Cs$_6$OTeS (P3m1) was studied in MACE-MPA-0 (machine-learned potential) (remark: doubtful: the cell and its end members may not have kept one structure), where its energy of mixing from Cs6OTe2 and Cs6OS2 in the P-3m1 structure equals 16.41 meV/atom.